DFT results

compound	symmetry	functional	bulk modulus [GPa]
BeZnS2	Pmc21	PET-OMAD-S (machine-learned potential)	84